Simulation summary

Au6 Hf1 In6 Zr3 in I-42m, No. 121 ((001) biaxial strain, ε = -1.6%) was studied in GGA-PBE (remark: doubtful), where its energy relative to the unstrained cell equals 5.040 meV/atom.
Within GGA-PBE, Al1 Ga1 P2 in P3m1, No. 156 (remark: doubtful) is found to have a bulk modulus of 79 GPa.
Within HSE, Pb5SnSe6 in P2/m (+1.6% biaxial strain in the (010) plane, other dimensions held) is found to have a calculated smallest direct gap of 0.582 eV.
ε-Fe2N-type W2C ((0001) biaxial strain, ε = -1.5%) was studied in r²SCAN, where its volume equals 12.3 Å³ per atom.